RbY2TlS4 in P-6m2, (11-20) surface, 10.0 Å film | DFT-PBEsol | EA 2.29 eV
Cd3Hg2Se2Te3 in Cm, (010) surface, 6.7 Å film | SCAN+rVV10 | EA 4.21 eV
ZnTe in Pmmn, (100) surface, 8.6 Å film | BEEF-vdW | EA 3.87 eV [experimental value: ZnTe (cubic, F-43m): electron affinity 3.5 eV]
Cs2AgAuCl2Br4 in I4/mmm, (100) surface, 11.3 Å film | DFT-HSE06 | EA 4.93 eV
copper mercury oxide (CuHgO₂) in C2/m, (010) surface plane, film 9.0 angstroms in thickness | DFT-r2SCAN | EA 4.46 eV
Rb₂HOCl (100) surface in P2₁/m, film 12.5 angstroms in thickness | DFT-HSE06 | EA 0.72 eV
Na₅Cl₄Br (110) surface in C2/m, film 7.6 angstroms in thickness | DFT (LDA) | EA 2.49 eV
copper molybdenum selenide (Cu₂MoSe₄), tungsten atom occupying a molybdenum lattice site in a sheet, 1 of 4 replaced | DFT-HSE06 | EA 4.11 eV
silver copper fluoride (Ag₂Cu₃F₈) in C2/m, (110) surface plane, film 15.3 angstroms in thickness | PBEsol+U (remark: doubtful: the cells may differ in a second way, such as a distortion that only some of them made, so their differences needn't come from the stated change) | EA 5.70 eV
MgZn2Te3 in C2221, (110) surface, 5.9 Å film | HLE16 | EA 4.32 eV
CdI2, sheet | HISS | EA 3.54 eV
Na2AgCl3 in I4/mmm, (110) surface, 11.1 Å film | TASK | EA 1.37 eV
NaHClBr (010) surface in Cm, film 8.8 angstroms in thickness | DFT-r2SCAN | EA 1.68 eV
cadmium mercury telluride (Cd₂Hg₃Te₅) in Imm2, (100) surface plane, film 4.6 angstroms in thickness | DFT-r2SCAN | EA 3.53 eV
titanium manganese sulfide (TiMn₂S₆), 2D slab | HISS | EA 5.41 eV
Zn₂Hg₂S₃Se (010) surface in Cm, film 8.0 angstroms in thickness | DFT-PBEsol | EA 4.39 eV
AuBa₂O₂I (11-20) surface in R-3m, film 6.5 angstroms in thickness | rev-vdW-DF2 | EA 2.32 eV
magnesium lanthanum niobium oxide (MgLa₂NbO₆) in R-3, (11-20) surface plane, film 11.4 angstroms in thickness | DFT-r2SCAN | EA 2.88 eV
Na5InO4 in Pmmn, (010) surface, 7.6 Å film | r2SCAN+D4 | EA 1.90 eV
beryllium zinc sulfide (BeZnS₂) in Pmn2₁, (100) surface plane, film 10.8 angstroms in thickness | HSE12s | EA 2.85 eV
magnesium zinc sulfide (MgZnS₂) in Pnma, (010) surface plane, film 9.1 angstroms in thickness | DFT-HSE06 | EA 3.10 eV
CrGaSe3 in P21/m, sheet, 1 layer | r2SCAN+rVV10 | EA 4.76 eV
rhodium aluminum sulfide (RhAl₃S₆) in R-3, (11-20) surface plane, film 6.0 angstroms in thickness | rev-vdW-DF2 | EA 5.42 eV
zirconium titanium selenide (ZrTi₃Se₈), 2D slab | DFT (LDA) (remark: doubtful: the k-points may have missed a band edge, or a crossing of bands) | EA 5.46 eV
HfZrSe2Te2 in Pm, sheet, 2 layers | r2SCAN+D3(BJ) (remark: doubtful) | EA 4.98 eV
Al₂GaPSb₂ (010) surface in Cm, film 6.3 angstroms in thickness | DFT-r2SCAN | EA 4.88 eV
Ba2AuSb, (110) film, about 12 Å thick (on the ordered crystal's own axes), with P for the outermost Sb | DFT-r2SCAN | EA 2.16 eV
SrPtH4 in Immm, (001) surface, 10.5 Å film | WC | EA 4.17 eV
lead cadmium zinc selenide (PbCd₂ZnSe₄) in Cm, (010) surface plane, film 6.4 angstroms in thickness | DFT-HSE06 | EA 3.35 eV
K2SiH6 in P-3m1, (11-20) surface, 10.6 Å film | DFT-r2SCAN | EA 1.94 eV
rubidium tin chloride (RbSnCl₃) in Amm2, (010) surface plane, film 15.2 angstroms in thickness | MS0 (remark: doubtful: the cells may differ in a second way, such as a distortion that only some of them made, so their differences needn't come from the stated change) | EA 2.84 eV
strontium chromium manganese fluoride (SrCrMn₂F₈) in Cmmm, (010) surface plane, film 11.1 angstroms in thickness | DFT-r2SCAN (remark: not the ground state) | EA 2.67 eV